Calculated properties

Within LC-ωPBE-D3(BJ)/SMD//B3LYP-D4, the reaction of H3PO4 with Ge(OH)3–OGe(OH)3 (model compound for GeO2) that cleaves the Ge–O linkage in aqueous solution (microsolvated by 4 extra waters, 1 mol/L etchant, associative route) (remark: this method missed its lab check; the change with temperature is unreliable) is found to have a log10 of the Eyring rate constant per bond (s⁻¹) at 80 °C and 1 M etchant of 5.5 and a log10 of the Eyring rate constant per bond (s⁻¹) at 160 °C and 1 M etchant of 4.5.
a (Al2Ga)≡N• dangling bond near the Si3N4/polar Al0.25Ga0.75N interfaces (0.8 Å into the Al0.25Ga0.75N from interface 2, the N face, (000-1), of Al0.25Ga0.75N against Si3N4, total charge 0, reaction: N-H → bare N + H on a nearby anion) was studied in r2SCAN + transition-state theory with a kT/h prefactor (remark: one path at one site in one model; not checked against measurements), where its log10 of the zero-point-energy-corrected forward reaction frequency in Hz (s⁻¹) at 125 °C equals 4.5, its log10 of the zero-point-energy-corrected forward reaction frequency in Hz (s⁻¹) at 400 °C equals 8.2, its log10 of the reverse-reaction rate per second with zero-point vibrational energy correction, 125 °C equals 5.3 and its log10 of the reverse-reaction rate per second with zero-point vibrational energy correction, 400 °C equals 8.6.
the gas-phase reaction Ni(Me-amd)2 → Ni(Me-amd) + Me-amd (Me-amd: N,N'-dimethylacetamidinato) was studied in a collision-limit estimate on CCSD(T)//PBE0-D3(BJ) (remark: not checked against measurements; the program warned about an electronic state), where its log10 k∞ (s⁻¹), upper bound, 200 °C equals -22.3, its log10 k∞ (s⁻¹), upper bound, 300 °C equals -14.8 and its log10 k∞ (s⁻¹), upper bound, 400 °C equals -9.4.
bond scission in (CH3)2NNH2* to give N(CH3)2* and NH2* on Ir(111) with a pre-existing CO adlayer of density 7.8 nm⁻² (supercell area of 1.03 nm²) was studied in optB88-vdW//rev-vdW-DF2 (remark: the same calculation in rev-vdW-DF2 missed its lab check on clean surfaces' barriers; the layer rearranges into a higher form than its reference, and a lower one may exist; any barrier to entering the layer is left out), where its transition-state energy relative to the gas-phase reactant equals -0.40 eV.
Within optB88-vdW//rev-vdW-DF2, the reaction CH3CH2C* → CH3CHC* + H* on Si-terminated HfSi(210) (axes b < c < a) (remark: not checked against measurements) is found to have a ΔEr (each adsorbed species calculated separately) of 0.14 eV.
Within r2SCAN+rVV10, the reaction O-H* + Ti(OEt)4 → O-Ti(OEt)3* + EtOH (first ligand exchange) on hydroxylated anatase TiO2(001), with 4.7 terminal OH per nm² (1.28 nm² cell) (remark: not checked against measurements) is found to have an adsorption energy before reaction (negative if bound) of -2.27 eV and an overall reaction energy at the best site found, separated reactants to separated products of -1.65 eV.
Ag_{Ge} in diamond-cubic germanium (at the measured lattice, charge -2, spin 1/2, about Cs symmetry, nucleus: Ge with 4 Ge at 2.45 to 2.46 Å, 4.01 Å from the atom with the most spin, mean of 2 alike) was studied in DD-PBE0 on HSE06 geometries (remark: probably depends on the cell's size; sensitive to the k-mesh), where its Voronoi atomic spin population ρ equals 0.031 electrons.
Within ωB97M-V//r2SCAN+rVV10, the reaction CH3* + H* → CH4(g) (recombinative desorption) at two top atoms that face each other across a trough (In-CH3 and P-H) on otherwise clean InP(110) (1.47 nm² cell) (remark: r2SCAN+rVV10 missed its lab check on barriers) is found to have a ΔE‡ of 1.41 eV and a reverse activation barrier measured from the adsorbed final state of 2.09 eV.
Within r2SCAN on HSE06 geometries, C_{O}–C_{O} in o-hafnium oxide (space group Pca21, #29) (charge +1, spin 1/2, on the O site with 4 Hf at a mean 2.18 Å and the O site with 4 Hf at a mean 2.18 Å, about C1 symmetry, nucleus: C with 1 C at 1.31 Å and 4 Hf at 2.23 to 2.58 Å, part of the defect and with the most spin) (remark: the electron may be partly the host's own) is found to have a Voronoi atomic spin population ρ of 0.302 electrons.
Within PBEsol, hafnium carbide (space group Fm-3m, #225) (fully relaxed (111)[11-2] shear deformation) (remark: the same calculation in r2SCAN missed its lab check; in r2SCAN an instability sets in before the peak) is found to have a theoretical shear strength at the first true-stress peak of 56.4 GPa.
a shorted capacitor of polar (Pca21) Hf0.5Zr0.5O2 (001) on Ti-ended TiN(111) and under Al(111) (8 cation planes thick, ordered alloy, rock-salt TiN and fcc Al strained to fit the film, abrupt single-domain model, polarization counted from cubic fluorite) was studied in r2SCAN+rVV10 (remark: not checked against measurements; the top electrode is strained by up to 6.9%; an electrode reconstructed; such voltages were far off in lab checks, mostly with the wrong sign), where its Vbi at D = 0 (top electron barrier minus bottom) equals 0.83 V.
oxygen interstitial near the heterointerface of an amorphous HfO2 film on amorphous Al2O3 (distance to interface 2 = 4.4 Å, in a-HfO2, local coordination 1 Hf + 2 O at q = +2, 3 Hf at q = -2) was studied in HSE06 (remark: one site in one model; this method missed its lab check), where its isotropic O-17 hyperfine coupling constant of the atom with the largest spin density, charge state +1 equals -50.0 MHz.
Si-doped polar orthorhombic Hf0.75Zr0.25O2 (Pca2₁) with Si on 6.25% of cation sites (zero pressure, one Hf23Zr7Si2O64 SQS) was studied in LDA (remark: not checked against measurements), where its a equals 5.216 Å, its b-axis length equals 4.957 Å and its c lattice parameter equals 4.978 Å.
Within harmonic transition-state theory on rev-vdW-DF2, the reaction Hf(NH3)I4* → HfI4* + NH3* on Hf/N-terminated HfN(100) (remark: this method missed its lab check on barriers; only an estimate, as no saddle converged) is found to have a log10(kf/s⁻¹) at 200 °C of 5.2, a log10(kf/s⁻¹) at 300 °C of 6.8, a log10(kf/s⁻¹) at 400 °C of 8.0 and a lg(k_rev/s⁻¹) at 300 °C, site-normalised, unit coverages of 5.8.
AlH(CH3) adsorbed on Al/Ni-terminated NiAl(110) precovered with 1.2 iPr-amd per nm² (1.64 nm² cell, iPr-amd: N,N'-diisopropylacetamidinate) was studied in r2SCAN+rVV10//rev-vdW-DF2 (remark: the same calculation in rev-vdW-DF2 missed its lab check on clean surfaces), where its formation energy from bulk Al and gaseous CH4 equals -0.73 eV.
Be-doped BAs (F-43m, 6.25% of B sites substituted, 2.3×10²¹ cm⁻³) (periodically repeated neutral dopants, lattice constants fixed at the undoped r2SCAN values, no SOC) was studied in LAK on r2SCAN geometries (remark: the same calculation in HSE06 missed its lab check), where its calculated Eg(doped) − Eg(undoped), taken between host-like band edges equals -0.078 eV.
An H atom (neighbours In at 1.75 Å (which has 4 O), In at 1.93 Å (5 O); nearest O at 2.33 and 2.71 Å) at an O vacancy with one H 3.4 Å away (charge -1; as H on metal; the missing O was bonded to 3 In and 1 Ga; the metals nearest to the vacant site are In at 1.5 Å, In at 2.0 Å, Ga at 2.2 Å, In at 3.3 Å and Ga at 3.6 Å) in amorphous In-Ga mixed oxide with a molar In-to-Ga ratio of 1:1 was studied in LAK on r2SCAN geometries (remark: such values missed their lab check, which had only other elements; a learned potential made the glass; metals trap two of the electrons, and in HSE06 such forms are almost never as stable as charge +1), where its NQCC C_Q for ²H equals 0.088 MHz and its asymmetry parameter of the nuclear quadrupole interaction equals 0.08.
atomic F adsorbed on Si-terminated C54-TiSi2(111) precovered with 15.4 F per nm² (supercell area of 1.36 nm²) was studied in rev-vdW-DF2 (remark: the surface itself rearranges; the layer rearranges into a lower form than its reference; an adsorbed state may be short-lived; the layer has a lower arrangement that the search missed; may include a further rebuilding of the surface), where its q_ads (Bader) equals -0.85 e, its ΔWF on adsorption equals 0.11 eV and its highest adsorbate normal-mode frequency (harmonic approximation) equals 525 1/cm.
Within DD-r2SCAN, Bi_{Si}–Si_{i} in silicon-I (net spin moment: 1 μB for charge 0, 0 μB for charge -1) (remark: it has rearranged away from the named sites; such barriers missed their lab check, and real ones can be far lower) is found to have a classical barrier to electron trapping by the defect in charge state 0, from configuration-coordinate curves of 0.48 eV and a ΔEb for e⁻ capture (Marcus), initial charge state 0 of 0.30 eV.
Within r2SCAN+rVV10, a single Cl adatom on Re(0001) is found to have a shortest interatomic distance to Re at the top of the lowest hopping barrier of 2.48 Å, a zTS − z_top(clean) for the lowest-barrier hop of 2.12 Å, a net atomic charge from Bader analysis at the saddle of the easiest hop of -0.55 e and a magnitude of the adatom's Hirshfeld magnetic moment (spin only) at the easiest hop's transition state of 0.00 μB.
wurtzite GaN with 4.17% Li and 4.17% Nb on the cation sublattice (σ = 0, Ga44Li2Nb2N48 SQS (one configuration), lowest path found for P reversal of 48 f.u., no constraint on the path) was studied in r2SCAN+rVV10, where its average volume per cation in the transition-state structure equals 23.38 Å3, its c/a ratio in the transition-state geometry equals 1.637 and its calculated band gap (at the transition state) equals 1.87 eV.
Within optB88-vdW on rev-vdW-DF2 geometries, an ordered monolayer of the carboxylic acid C7H6O2 (R-COOH → RCOO* + ½ H2, R = phenyl) on bare ZrN(100) surface (3.18 molecules/nm², 1 per cell) (remark: this kind of calculation missed its lab check; such changes were mostly too negative; noisy by about 0.05 eV) is found to have a coating-induced work function change of -0.08 eV.
Cd_{Si} in zinc-blende Si0.5Ge0.5 (an ordered alloy, charge -1, spin 1/2, about Cs symmetry, nucleus: Si with 4 Ge at 2.38 to 2.41 Å, 6.24 Å from the atom with the most spin) was studied in r2SCAN on HSE06 geometries (remark: sensitive to the k-mesh), where its Voronoi atomic spin population ρ equals 0.021 electrons.
the (CH3)2NNH2* → CH3N(CH2)NH2* + H* step on an Ru(0001) slab with 3.1 Me-amd per nm² already adsorbed (1.59 nm² cell, Me-amd: N,N'-dimethylacetamidinate) was studied in RPBE//rev-vdW-DF2 (remark: the reactant is unbound in this method, so this means little), where its reaction barrier measured from the adsorbed reactant equals 0.77 eV.
Within HSE06 on r2SCAN geometries, an O atom (bonded to 2 In and 1 Ga; 3.18 Å from the defect) at an O vacancy holding one H (charge +1; as H on metal; the missing O was bonded to 4 In; nearest metals In at 2.0 Å, In at 2.2 Å, In at 2.2 Å, In at 2.3 Å and Ga at 3.3 Å) in amorphous indium gallium zinc oxide with an atomic ratio of In:Ga:Zn = 3:2:1 (remark: such values missed their lab check; a learned potential made the glass) is found to have a ¹⁷O quadrupolar coupling constant C_Q of 5.14 MHz.
Within TASK on r2SCAN geometries, diamond-structure Ge (Fd-3m) in which Mg replaces 0.781% of the atoms (N_Mg = 3.4×10²⁰ cm⁻³) (neutral dopants in a periodic supercell, undoped r2SCAN lattice parameters, without SOC, CBM taken at L) (remark: not checked against measurements) is found to have an energy of the Γ valley above the CBM (undoped) of -0.077 eV, a dopant-induced change in the offset of the zone-center conduction valley from the band edge of 0.003 eV, a Δ-valley energy at 0.81 Γ–X relative to the CBM (undoped) of 0.439 eV and an energy shift upon doping of the conduction valley at 0.81 of the Γ–X distance, measured from the band edge of -0.008 eV.
B_{O} in rock-salt magnesium oxide (μi = μi(pure element) for every species) was studied in HSE06 (remark: not checked against measurements), where its ΔEf(q = +4) with the Fermi energy at the VBM equals -1.45 eV.
Within RPBE, a Si dangling bond with three Si back-bonds in the near-interface region of Si(001) covered by HfO2 (0.6 Å into the Si from interface 1, the upper (001) face of Si against HfO2, total charge 0, reaction: Si• + HCl → Si-Cl + H) (remark: one path at one site in one model; the bonds that change differ from those named; the released atom ends up bonded, not free; more than one step, with one saddle converged; no saddle lies above both ends; not checked against measurements) is found to have an ETS − E(DB⁰) − E(HCl, gas) of 1.90 eV.
an In vacancy near the Al2O3/cation-terminated In0.5Ga0.5As(001) interface (3.3 Å into the In0.5Ga0.5As from interface 2, the lower cation-terminated (001) face of In0.5Ga0.5As against Al2O3, at a site bonded to 4 As) was studied in r2SCAN (remark: one site in one model; includes a wider rearrangement of the stack; the defect moves or rebonds away from this site; the same calculation in HSE06 missed its lab check), where its effective correlation energy U_eff at charge state -1 equals 1.90 eV.
gaseous ZnBr2 (name: zinc dibromide) was studied in binary-encounter-Bethe (BEB) theory on G0W0 levels//ωB97X-D3(BJ) (remark: this method missed its lab check), where its maximum total electron ionization cross section σ_max equals 11.1 Å².
the reaction Cu(Me-amd)* → Cu(CH3NC(CH3)NCH2)* + H* on Al-terminated θ-CuAl2(001) precovered with 2.2 Me-amd per nm² (1.83 nm² cell, Me-amd: N,N'-dimethylacetamidinate) was studied in harmonic transition-state theory on RPBE//rev-vdW-DF2 (remark: the layer has a lower arrangement that the search missed; the surface itself rearranges; the layer rearranges into a higher form than its reference, and a lower one may exist; any barrier to entering the layer is left out; may be too fast, as any rise to the separated fragments isn't counted), where its log10 of the reactive sticking coefficient at 300 °C, neglecting site blocking by the layer equals -2.4.
Within rev-vdW-DF2, the band of the skeletal bend at CH bonded to two C and three Mo (the 3rd highest in wavenumber of 5 such; one mode per cell) at the reacting site after the step Pt(MeCp)Me3 → Pt(MeCp)Me2* + Me* on bare Mo(110) surface (1.1 nm² surface cell) (remark: such values missed their lab check in r2SCAN+rVV10; other bonds also changed, which the equation doesn't show; the product may have lower forms) is found to have a harmonic frequency ω of 431 1/cm.